Simulation summary

r2SCAN+rVV10 run on clean mixed-dimer InP(001)-(2×4) surface, reaction PH2C(CH3)3(g) → PHC(CH3)3* + H* (dissociative adsorption; PHC(CH3)3 goes to the In atom and H to the P atom) at the two atoms of one dimer (bare In and bare P), surface cell area 2.77 nm² finished: transition-state Bader charge of the reacting In atom = 0.47 e, transition-state Bader charge of the reacting H atom = 0.05 e